Simulation summary

bare Ru(0001), reaction [C6H6N]* + HfCp2Cl2 → Cl* + [C6H6N]Hf(C5H5)2Cl* (HfCp2Cl2 = dichlorobis(cyclopentadienyl)hafnium) at a full inhibitor layer of aniline (bound by aniline → C6H6N* + ½ H2; 1.9 per nm²), 1.57 nm² cell, gas at 10 Pa / transition-state theory on optB88-vdW//r²SCAN+rVV10 (remark: not checked against measurements; with estimated vibrations) / log10 of the forward rate constant from the adsorbed state (s⁻¹) at 250 °C 9.4
amorphous SiO2 with 4.1×10¹⁴ OH/cm², reaction O-H* + RuO4 → O-RuO3(OH)* at a full inhibitor layer of butylphosphonic acid (bound by BuPO3H2 + OH* → PC4H10O3* + H2O; 3.4 per nm²), cell footprint 1.45 nm², gas pressure set to 10 Pa / transition-state theory on rev-vdW-DF2//r²SCAN+rVV10 (remark: not checked against measurements; one patch of a glass that a learned potential made; the slab has a lower form; with estimated vibrations) / log10 of the forward rate constant from the adsorbed state (s⁻¹) at 250 °C -7.3
amorphous Al2O3 with 7.2×10¹⁴ OH/cm², reaction O-H* + MoCp2H2 → O-MoH2(C5H5)* + CpH (MoCp2H2 = bis(cyclopentadienyl)dihydridomolybdenum) at a full inhibitor layer of aniline (bound by aniline + OH* → C6H6N* + H2O; 4.5 per nm²), less one molecule per cell,, cell footprint 1.11 nm², gas pressure set to 10 Pa / transition-state theory on optB88-vdW//r²SCAN+rVV10 (remark: not checked against measurements; from a constrained structure, not a true saddle; one patch of a glass that a learned potential made; the slab has a lower form; with estimated vibrations) / log10 of the forward rate constant from the adsorbed state (s⁻¹) at 250 °C -45.0
a-Si3N4 with 4.3 NH2/nm² and 4.3 NH/nm², reaction N-H* + Hf(MeCp)2Me2 → N-Hf(MeCp)Me2* + MeCpH (Hf(MeCp)2Me2 = dimethylbis(methylcyclopentadienyl)hafnium), cell footprint 2.33 nm², gas pressure set to 10 Pa / transition-state theory on ωB97M-V//r²SCAN+rVV10 (remark: r2SCAN+rVV10 missed its lab check on sticking probabilities; its edge-sharing tetrahedra may be unusually reactive; one patch of a glass that a learned potential made; the slab has a lower form; with estimated vibrations) / log10 of the forward rate constant from the adsorbed state (s⁻¹) at 250 °C -7.8
bare TiN(100) slab, reaction Ru(C6H6)(chd) → Ru(chd)* + C6H6* (Ru(C6H6)(chd) = (benzene)(1,3-cyclohexadiene)ruthenium) at a full inhibitor layer of aniline (bound by aniline → C6H6N* + ½ H2; 4.5 per nm²), less one molecule per cell,, cell footprint 1.78 nm², gas pressure set to 10 Pa / transition-state theory on optB88-vdW//r²SCAN+rVV10 (remark: not checked against measurements; from a constrained structure, not a true saddle; its electronic state is in doubt; with estimated vibrations) / log10 of the forward rate constant from the adsorbed state (s⁻¹) at 250 °C -16.4
bare Mo(110), reaction [C4H10N]* + MoO2Cl2 → Cl* + [C4H10N]MoO2Cl* at a full inhibitor layer of butylamine (bound by BuNH2 → C4H10N* + ½ H2; 5.9 per nm²), 1.54 nm² cell, gas at 10 Pa / transition-state theory on rev-vdW-DF2//r²SCAN+rVV10 (remark: not checked against measurements; from a constrained structure, not a true saddle; the adsorbed precursor is ionized, so this holds only at about one per cell; the top may be a constrained point on the way into the layer; with estimated vibrations) / log10 of the forward rate constant from the adsorbed state (s⁻¹) at 400 °C -8.4
bare Cu(111), reaction HfCp(NMe2)3 → Hf(NMe2)3* + C5H5* (HfCp(NMe2)3 = (cyclopentadienyl)tris(dimethylamido)hafnium), 0.88 nm² cell, gas at 10 Pa / transition-state theory on optB88-vdW//r²SCAN+rVV10 (remark: r2SCAN+rVV10 missed its lab check on sticking probabilities; a lower path may exist; crowded by its periodic images; with estimated vibrations) / log10 of the forward rate constant from the adsorbed state (s⁻¹) at 250 °C 1.8
amorphous HfO2 with 6.7 OH per nm², reaction [CH3O3S]* + HfCp(NMe2)3 → NMe2* + [CH3O3S]Hf(C5H5)(NMe2)2* (HfCp(NMe2)3 = (cyclopentadienyl)tris(dimethylamido)hafnium) at a full inhibitor layer of methanesulfonic acid (bound by MeSO3H + OH* → CH3SO3* + H2O; 4.2 per nm²), less one molecule per cell,, 1.19 nm² cell, gas at 10 Pa / transition-state theory on rev-vdW-DF2//r²SCAN+rVV10 (remark: not checked against measurements; from a constrained structure, not a true saddle; one patch of a glass that a learned potential made; the reference layer relaxed to a lower form; with estimated vibrations) / log10 of the forward rate constant from the adsorbed state (s⁻¹) at 250 °C -9.3